Computed values

| Crystal | System | Functional | d(Cl–C) for the 2 closest C atoms [angstrom] | Spring constant along the Cl–C axis for each of the 2 nearest C atoms [eV/Å²] | d(Cl–C) for the 3rd–4th nearest C atoms [angstrom] | k_stretch(Cl–C) for the 3rd–4th nearest C [eV/Å²] |
|---|---|---|---|---|---|---|
| diamond (C) | substitutional Cl impurity (Cl_C), q = -1, spin state 2S = 2 | r2SCAN | 1.73 | 5.6 | 2.08 | 9.5 |